Computed values

crystal, space group, theory, remark, result
Ca2Sn2Se5, Cmc21, r2SCAN+rVV10, -, volume 27.1 Å³/atom
CsCl-type AuZn, -, r²SCAN, "metallic, and in good metals electrons carry most of the heat", electronic thermal conductivity by Wiedemann Franz at 300 K 70 W/(m K); bulk over shear modulus 6.06; longitudinal sound speed 3.46 km/s; transverse sound speed 1.27 km/s; mean sound speed 1.44 km/s; Debye temperature 172 K; minimum lattice thermal conductivity 0.53 W/(m K)